Formula  Space group  Method  Volume [Å³ per atom]
ordered K0.75Li0.25  Fm-3m  PET-OMAD-S (machine-learned potential)  56